With rev-vdW-DF2, we obtain for SiH3N(CH3)2* → N(CH3)2* + SiH3* on Co-precovered, Si-terminated CoSi2(111) (5.4 Co/nm²) (1.12 nm² of surface per periodic cell) (remark: this method missed its lab check on clean surfaces' barriers) an Ea,app (from the gas-phase reactant) of -1.58 eV.
With r2SCAN+rVV10//rev-vdW-DF2, we obtain for the CH3CH2OH* → CH2CH2OH* + H* step on the (111) facet of Rh precovered with 1.3 hfac per nm² (1.57 nm² cell, hfac: hexafluoroacetylacetonate) (remark: the same calculation in rev-vdW-DF2 missed its lab check on clean surfaces' barriers; any barrier to entering the layer is left out; the slab's lower magnetic state isn't used) an Ea,app (from the gas-phase reactant) of -0.78 eV.
With RPBE//rev-vdW-DF2, we obtain for the reaction CH3CH2I* → CH2CH2I* + H* on Ru(0001) precovered with 1.3 COD per nm² (1.59 nm² cell, cod: 1,5-cyclooctadiene) (remark: any barrier to entering the layer is left out; the saddle is mainly another motion than the bond's breaking; a reactant or product has no intact minimum; further bonds break past the saddle) an Ea,app (from the gas-phase reactant) of -0.04 eV.
Calculations on the reaction Ir(C2H4)2(acac)* → Ir(C2H4)(acac)* + C2H4* on Ir(211) precovered with 7.7 NH per nm² (1.82 nm² cell, acac: acetylacetonate) with optB88-vdW//rev-vdW-DF2 (remark: the same calculation in rev-vdW-DF2 missed its lab check on clean surfaces' barriers; the barrier may be far too high, as the path may not begin at the reactant's lowest pose; any barrier to entering the layer is left out) yield an Ea,app (from the gas-phase reactant) of -1.03 eV.
Calculations on Al(Me-amd)(C2H5)2* → Al(Me-amd)(C2H5)* + C2H5* on the Al/Ru-terminated RuAl(110) surface (Me-amd: N,N'-dimethylacetamidinate) with RPBE//rev-vdW-DF2 yield an Ea,app (from the gas-phase reactant) of 0.54 eV.
Calculations on the reaction Mo(C6H6)2* → Mo(cyclo[CCHCHCHCHCH])(C6H6)* + H* on Si-terminated tetragonal MoSi2(112) precovered with 4.8 H per nm² (1.65 nm² of surface per periodic cell) with rev-vdW-DF2 (remark: this method missed its lab check on clean surfaces' barriers; the surface itself rearranges; any barrier to entering the layer is left out) yield an Ea,app (from the gas-phase reactant) of 0.11 eV.
With r2SCAN+rVV10//rev-vdW-DF2, we obtain for the reaction EtCpH* → (EtCp)* + H* on Ni/Si-terminated NiSi(111) precovered with 1.9 (EtCp) per nm² (1.54 nm² cell, EtCpH: 1-ethylcyclopentadiene) (remark: the same calculation in rev-vdW-DF2 missed its lab check on clean surfaces' barriers; any barrier to entering the layer is left out) an Ea,app (from the gas-phase reactant) of -1.42 eV.
Calculations on the reaction Nb(CH3)3Cl2* → Nb(CH2)(CH3)2Cl2* + H* on Si-terminated NbSi2(10-12) precovered with 5.2 I per nm² (1.53 nm² cell) with RPBE//rev-vdW-DF2 yield an Ea,app (from the gas-phase reactant) of 2.14 eV.